Simulation summary

With LDA, we obtain for a (100)-oriented surface of orthorhombic ZnCd₄S₃Se₂ (Imm2, #44) (6.2 Å film) an electron affinity of 4.20 eV.
Calculations on substitutional antimony on the titanium site (Sb_Ti) in trigonal TiOTe (P3m1, #156) (1 in 9) with PBEsol yield a cell parameter a of 3.350 Å, a lattice parameter c of 5.844 Å, an average nearest-neighbor distance at the 3-coordinate dopant site of 2.560 Å and a change in average atomic volume of 1.679 %.
With SevenNet-0 (machine-learned potential), we obtain for orthorhombic Pd₃CoSi₈ (Pmmm, #47) a highest zone-center phonon frequency of the computed cell of 385.9 cm-1.
Calculations on Pd3CuSn4 (P-3m1) with PBE yield a near-Fermi-level density of states (DOS, window half-width ≈ 0.2 eV) of 0.393 states/eV per atom.
With HSE06@PBE, we obtain for a (010)-oriented surface of orthorhombic CaF₂ (Pnma, #62) (3.6 Å film) a calculated energy gap of 9.71 eV. In experiments on bulk CaF2 (Fm-3m), the band gap is 12.0 eV (approximate value).
With PET-OMAD-S (machine-learned potential), we obtain for rhombohedral Cd₃MgS₂Te₂ (R3m, #160) a polycrystalline shear modulus in the Voigt-Reuss-Hill approximation of 14.48 GPa, an E_VRH of 39.38 GPa, an elastic stiffness c11 of 69.62 GPa, an elastic stiffness c12 of 36.41 GPa, an elastic stiffness c13 of 32.97 GPa and an elastic stiffness c33 of 77.15 GPa.
With PBE+D3(BJ), we obtain for a neutral tin vacancy (V_Sn) in NaCl-type SnAs (32-atom cell) a near-Fermi-level density of states (DOS, window half-width ≈ 0.4 eV) of 0.412 states/eV per atom.
With r2SCAN, we obtain for rhombohedral ZnSiAs₂ (R3m, #160) a near-Fermi-level density of states (DOS, window half-width ≈ 0.4 eV) of 0.125 states/eV per atom.
With PBEsol, we obtain for As substituting for Si (10-fold site) in RuPdSi4 (R-3m) (25% As) a cell parameter a of 4.070 Å, a lattice parameter c of 19.95 Å, an average nearest-neighbor distance at the 10-coordinate dopant site of 2.733 Å and a change in average atomic volume of 4.216 %.
Calculations on the (001) surface of α-cristobalite SiO2 (P41212) (5.3 Å film) with Vashishta (force field) yield a surface energy per unit area of 0.33 J m⁻². Measurements on SiO2 (amorphous) find a mean surface energy of 0.26 J/m² (296 K, total surface energy, anhydrous, heat of solution).
With PET-OMat-S (machine-learned potential), we obtain for a (112̄0)-oriented surface of rhombohedral AlInAsSb (R3m, #160) (4.4 Å film) a surface energy per unit area of 0.41 J m⁻².
With LDA, we obtain for rhombohedral TiBaO₃ (R3m, #160) an εs of 82.1. As measured, TiBaO3 (R3m) has a static permittivity of 500 (trigonal, 173 to 203 K, approximate, below 1e8 Hz).